At the HSE level, the complex formed by Si substituting for Hf and a vacancy on the O sublattice in m-hafnium oxide (at the O site with 3 Hf neighbors (average distance 2.08 Å), spin moment 0 μB in the -2 charge state and 1 μB in the -3 charge state, with the -2 charge state in a metastable structure) (remark: it has rearranged away from the named sites; one charge is never the lowest (negative U); the host also self-traps holes; such values missed their lab check) shows a spectral width of the emission at T = 0 K (h⁺ capture, initial q = -3) of 0.42 eV.